## tetragonal ZrTi3VN5 [I4mm]
DFT (PBE) results
volume: 10.0 Å³/atom

## hexagonal Ir2NiCu [P-6m2], fixed Co2NiCu cell
LDA (VWN) results
density of states within about 0.2 eV of the Fermi level: 1.198 states/eV per atom
mean Fermi velocity: 2.775 10⁵ m/s

## WSSe, sheet, -1.2% biaxial strain in its plane
DFT (PBE) results
remark: doubtful
ionization energy: 5.63 eV

## MgCu2-type SrAl2 [Fd-3m]
PW91 results
calculated band gap: 0.00 eV